DFT results

At the DFT (r2SCAN) level, a Ga atom (bonded to 5 O and 1 H; to 5 O without the defect; 1.84 Å from the defect) at an O vacancy holding two H (charge 0; as two H on metals; the missing O was bonded to 1 In, 1 Ga and 1 Zn; nearest metals Ga at 1.8 Å, Zn at 2.2 Å, In at 2.3 Å, Zn at 2.8 Å and Ga at 3.6 Å) in amorphous InGaZnO4 (remark: not checked against measurements; a learned potential made the glass; includes a lasting rearrangement of the glass; with the core hole its sign may differ) shows an initial-state Ga 1s core-level shift (CLS) from the mean Ga binding energy in the defect-free film of 0.12 eV and an initial-state Ga 1s core-level binding energy shift relative to the same atom in the defect-free structure of -0.36 eV.